{"formula": "MgPt/amorphous HfSiO4 stack", "xc": "r2SCAN", "remark": "a learned potential made the glass", "metal work function after separation from the dielectric [eV]": 3.400, "unrelaxed work of adhesion [J m-2]": 1.440}
{"formula": "crystalline MoNi on amorphous HfO2 with 7 O/nm² between them", "xc": "r2SCAN", "remark": "a learned potential made the glass", "metal work function after separation from the dielectric [eV]": 5.553, "unrelaxed work of adhesion [J m-2]": 2.730}